Calculated properties

Nb (Im-3m), H-O pair (interstitial H and interstitial O), 108-site supercell by r²SCAN → d(H–O) in the lowest-energy structure found 4.08 Å
an intermediate of the gas-phase protolysis Pt(acac)2 + (CH3)3CNH2 → Pt((CH3)3CNH)(acac) + Hacac, singlet, whose only reacting bonds are the old H-N and the new Pt-N, off the path; Hacac: acetylacetone (enol), acac: acetylacetonate by ωB97X-D3(BJ) → H-O bond distance (bond that forms during the reaction) 1.94 Å, MBO(H–O) for the bond formed during the reaction 0.08